compound; symmetry; method; transverse speed of sound in a polycrystal [km/s]; elastic Debye temperature [K]
Ag1 Co2 Mn1 N1; P4/mmm; DFT-PBEsol; 3.028; 453.3